First-principles data

compound  symmetry  system  functional  remark  result
PdNi₄  -  (100) film, ~7 Å thick ({211} of the parent cubic lattice)  PBEsol  -  unit-cell parameter a 2.552 angstrom; length of lattice vector b 6.164 angstrom; mean nearest-neighbor separation 2.397 angstrom; vertical distance between the top and bottom atoms 6.096 angstrom
HfNb₂Mo  P4/mmm  -  PBEsol  -  volume per atom 17.8 Å^3/atom
Ca₄AuZn  P4/mmm  (110) surface, t_film = 10.3 Å  mTASK  -  work function Φ 2.26 eV
Hf₂Zr₂SnS₁₀  C2/m  -  r2SCAN  doubtful: it includes the strain energy of another functional's geometry  E_f -1.54 eV per atom
NaLiMnBr₂Cl₂  Pm  -  r2SCANh  -  calculated band-gap energy 4.37 eV
α-Sn  Fd-3m  Fe substituting for Sn, 12.5% Fe  SCAN  -  DOS near EF (about ±0.4 eV) 0.424 states/eV per atom; spin polarisation near the Fermi level 5.04 %; total spin magnetic moment of the cell 3.5 μ_B; maximum spin magnetic moment on a single atom 3.198 μ_B
ScHfZr2N4  P2/m  neutral Sc vacancy, 32-atom cell, from the pure elements  BEEF-vdW  doubtful: it includes the strain energy of another functional's geometry  ΔEf 3.41 eV
o-hafnium oxide  Pca2₁  Sn on the Hf site, 1/8 substitution  PBEsol  -  ΔE_sub 5.85 eV
Rb2K2CdP2  R-3m  (11-20) surface, 14.5 Å film  HSE06  -  γ_surf 0.26 J/m²
Mn₃N  P6̄m2  (112̄0) surface, t_film = 7.7 Å  PBEsol  doubtful  DOS near EF (about ±0.2 eV) 0.827 states/eV per atom; spin polarisation near the Fermi level 8.72 %; maximum spin magnetic moment on a single atom 2.733 μ_B
Nb₃W₂Mo₂  R3̄m  (101̄1) surface, t_film = 11.5 Å  HSE06  -  work function Φ 4.07 eV
Pt₃In₈Ga  Pm3̄m  neutral Pt vacancy, 24-atom host supercell, chemical potentials taken from the elemental phases  optB88-vdW  doubtful: it includes the strain energy of another functional's geometry  ΔEf 1.58 eV
ordered CoSi₁.₅Ge₀.₅  Pn3̄m  -  PET-OMat-S (machine-learned potential)  -  G_VRH 63.41 GPa; Hill-averaged Young's modulus 167.6 GPa; maximum zone-centre phonon frequency ω_max of the modelled cell 338.0 1/cm; energy of mixing ΔE_mix (reference states: CoSi₂ and CoGe₂, both in space group Fm3̄m) 27.74 meV/atom; Poisson's ratio (Voigt–Reuss–Hill average) 0.321; vL (polycrystal) 6.536 km/s
ordered Sc₀.₁₂₅Ga₀.₁₂₅Al₀.₇₅N  Pm  neutral N vacancy (site 4 of 8), 32-atom supercell  r2SCAN  doubtful  total spin magnetic moment of the cell 0.125 μ_B; maximum spin magnetic moment on a single atom 0.014 μ_B
PbAt₂  R3̄m  sheet, 2-layer stack  r2SCAN+rVV10  -  mean nearest-neighbor separation 3.317 angstrom; vertical distance between the top and bottom atoms 11.32 angstrom; average spacing between adjacent layers 7.365 angstrom
In₂Au₆SnSb  Pmm2  -  PBEsol  -  E_f -0.13 eV per atom
Au2Ag3Zn6  C2/m  -  PET-OMat-S (machine-learned potential)  -  E_f -0.06 eV per atom
Mg4Rh2AuCu  R-3m  Cd substituting for Mg (14-fold site), 1 in 16  r2SCAN  -  unit-cell parameter a 4.430 angstrom; c-axis length 21.76 angstrom; average of the 14 shortest interatomic distances from the doping site 2.901 angstrom; lattice volume change on a per-atom basis 0.502 %
EuH₂ (europium(II) hydride)  Pnma  (010) surface, t_film = 7.3 Å  mBEEF  doubtful: it includes the strain energy of another functional's geometry  γ_surf 0.56 J/m²
TaCo₂  Fd3̄m  -  r2SCAN-L  -  DOS near EF (about ±0.4 eV) 1.355 states/eV per atom; spin polarisation near the Fermi level -15.34 %; maximum spin magnetic moment on a single atom 0.361 μ_B
TiIrSi  P31m  -  HISS  doubtful: the average over energy may be far from the value at the Fermi level itself, and can even change the other way  DOS near EF (about ±0.4 eV) 0.315 states/eV per atom
Sc5SnTe5  C2/m  (100) surface, 12.2 Å film  SevenNet-l3i5 (machine-learned potential)  -  γ_surf 0.72 J/m²
AsS₂  C2  sheet, 2-layer stack  rVV10  doubtful: the cells may differ in a second way, such as a distortion that only some of them made, so their differences needn't come from the stated change  electron affinity 3.92 eV
D019 WIr₃  -  Zr on the W site, 1/6 substitution  r2SCAN  -  DOS near EF (about ±0.4 eV) 0.473 states/eV per atom